Crystal; Case; Method; Remark; Segregation energy E_seg relative to the centre of the film (negative if favourable) [eV per La]
slab model of the tetragonal HfO2 (101) surface (P42/nmc, free-standing, 6 cation layers); indexed on a 3.6 × 3.6 × 5.2 Å cell, 1×2 cell, bare, doped with 2 La for Hf and 1 O vacancy per 89 Å² cell, dopants in the second cation layer; r²SCAN on r²SCAN+rVV10 geometries; "the same calculation in r2SCAN+rVV10 missed its lab check; the doped film is only metastable; the doped film is only metastable with the dopants in the middle"; -0.628